First-principles data

Task: estimate the r2SCAN+D3(BJ) result for a sheet of Al2GeI2.
Answer: density of states within about 0.2 eV of the Fermi level 0.185 states/eV per atom

Task: estimate the DFT (r2SCAN) result for a sheet of SSeTa (180°-twisted bilayer, Se-on-S stacking).
Answer: density of states within about 0.2 eV of the Fermi level 0.766 states/eV per atom

Q: What does r2SCAN+rVV10 give for a sheet of NbS2 (bilayer, 180° twist, S above a hollow site)?
A: The density of states within about 0.2 eV of the Fermi level is 0.890 states/eV per atom and the binding energy of the two layers is 0.368 J/m².

Task: estimate the PBE+D3(BJ) result for a sheet of Al2S4Zn (180°-twisted bilayer, S-on-Al stacking).
Answer: density of states within about 0.2 eV of the Fermi level 0.111 states/eV per atom and binding energy of the two layers 0.722 J/m²

Task: estimate the DFT (r2SCAN) result for a sheet of GaSb (parallel-stacked bilayer, Sb on top of Ga).
Answer: density of states within about 0.2 eV of the Fermi level 0.384 states/eV per atom

Q: What does DFT-LDA give for a sheet of S2Ta (bilayer, 180° twist, S above a hollow site)?
A: The density of states within about 0.2 eV of the Fermi level is 0.723 states/eV per atom and the binding energy of the two layers is 0.289 J/m².

Task: estimate the DFT (PBEsol) result for a sheet of Ce2I2Te (parallel-stacked bilayer, I on top of Ce).
Answer: density of states within about 0.2 eV of the Fermi level 2.844 states/eV per atom, spin polarisation near the Fermi level 81.88 % and largest spin moment on one atom 1.027 μB

Task: estimate the DFT (PBEsol) result for a sheet of Se2Ta (bilayer, 180° twist, Se above a hollow site).
Answer: density of states within about 0.2 eV of the Fermi level 0.769 states/eV per atom